DFT results

3C-SiC (F-43m), +1.5% biaxial strain in the (110) plane / DFT-LDA / theoretical smallest direct gap 4.378 eV [lab value: unstrained SiC (3C, F-43m): smallest direct gap = 6.0 eV (298 K)]